DFT results

SrCdH4F8 (space group No. 22) was studied in GLLB-SC, where its mean electron mass equals 0.88 electron masses. Within PBEsol, YScTa2Ir4Sb4 (space group No. 6) is found to have a mean electron mass of 0.62 electron masses. Ba2PoMnO6 (space group No. 225) was studied in HSE12 (remark: not the ground state; doubtful), where its mean electron mass equals 0.25 electron masses. Be2MgZnGe4N8 (space group No. 6) was studied in PBEsol, where its mean electron mass equals 0.23 electron masses. Within HISS, a 2D slab of CaSn2S5 (space group No. 59) (3-layer) is found to have a mean electron mass of 0.28 electron masses. ordered SrTe0.5Se2.5 (space group No. 35) was studied in mTASK, where its mean electron mass equals 0.61 electron masses. Al3Ga3NP3As2 (space group No. 6) was studied in mTASK, where its mean electron mass equals 0.21 electron masses. A sheet of LiZnCl3 (space group Cmc21) (3 layers) was studied in GLLB-SC, where its mean electron mass equals 0.50 electron masses. A 2D slab of Sb2SSeI2 (space group No. 6) (1-layer slab) was studied in r²SCAN+D3(BJ) (remark: doubtful), where its mean electron mass equals 0.44 electron masses. ilmenite-type magnesium metagermanate (space group No. 148) was studied in SCAN, where its mean electron mass equals 0.35 electron masses. Within LDA, Ca4Ag2BiSbS8 (space group No. 12) (remark: doubtful) is found to have a mean electron mass of 0.30 electron masses. Zn3CoTe4O12 (space group No. 2) was studied in PBEsol (remark: doubtful), where its mean electron mass equals 5.39 electron masses.